Simulation summary

amorphous HfO2 film surface with an areal OH density of 6.7/nm², HfCl4 adsorbed on a full inhibitor layer of phenylphosphonic acid (bound by PhPO3H2 + OH* → PC6H5O3* + H* + H2O; 3.3 per nm²), 1.19 nm² cell by r2SCAN+rVV10 (remark: it binds more strongly between the inhibitors; one patch of a glass that a learned potential made) => shortest Cl–H distance between the molecule and an inhibitor (Cl in the molecule, H in the inhibitor) 2.35 angstrom, shortest Hf–C distance between the molecule and an inhibitor (Hf in the molecule, C in the inhibitor) 2.80 angstrom, shortest Hf–O distance between the molecule and an inhibitor (Hf in the molecule, O in the inhibitor) 2.19 angstrom, precursor Hf height relative to the top of the undisturbed layer (highest heavy atom) -1.8 angstrom, net Bader charge on the adsorbed molecule -0.12 e
bare tungsten(110), reaction [C2H3O2]* + HfCp(OMe)3 → OMe* + [C2H3O2]Hf(C5H5)(OMe)2* (HfCp(OMe)3 = (cyclopentadienyl)trimethoxohafnium) at a full inhibitor layer of acetic acid (bound by AcOH → C2H3O2* + ½ H2; 7.4 per nm²), less one molecule per cell,, 1.48 nm² cell, gas at 10 Pa by transition-state theory on optB88-vdW//r2SCAN+rVV10 (remark: not checked against measurements; from a constrained structure, not a true saddle; with estimated vibrations) => decadic logarithm of the rate coefficient in s⁻¹ for reaction out of the adsorbed state at 250 °C -39.1
methylated amorphous SiO2 with 2.8 Si-CH3/nm² and 1.4 OH/nm² (model of SiOCH), reaction O-H* + Cu(dmap)2 → O-Cu(dmap)* + Hdmap (Cu(dmap)2 = bis(1-dimethylamino-2-propoxo)copper) at a full inhibitor layer of (dimethylamino)trimethylsilane (bound by SiMe3(NMe2) + H* → SiC3H9* + C2H7N; 0.7 per nm²), 1.45 nm² cell by HSE06-D3(BJ)//r2SCAN+rVV10 (remark: not checked against measurements; one patch of a glass that a learned potential made; the slab may have a lower form) => ETS relative to the separated reactants -0.38 eV, barrier height measured from the adsorbed state 0.61 eV, transition-state destabilization by the inhibitor (positive if raised), inhibited minus uninhibited surface at their respective best sites 0.71 eV, ΔE_rxn (separated reactants → adsorbed products) -0.63 eV, E(separated products) − E(separated reactants) 0.46 eV
TiN(100) (clean surface), reaction [C3H7O]* + MoO2Cl2 → Cl* + [C3H7O]MoO2Cl at a full inhibitor layer of isopropanol (bound by iPrOH → C3H7O* + ½ H2; 5.0 per nm²), 1.78 nm² cell by rev-vdW-DF2//r2SCAN+rVV10 (remark: not checked against measurements; from a constrained structure, not a true saddle; the products lie above the transition state; the top may be a constrained point on the way into the layer) => ETS relative to the separated reactants 0.46 eV
bare ruthenium(0001), inhibitor layer of benzenethiol (bound by PhSH → C6H5S* + ½ H2), 1.57 nm² cell by optB88-vdW//r2SCAN+rVV10 (remark: r2SCAN+rVV10 missed its lab check on layers' densities and losses) => saturation packing density, limited by available sites or by a loss of over 2.0 eV in energy gain relative to the first molecule 2.5 molecules per nm²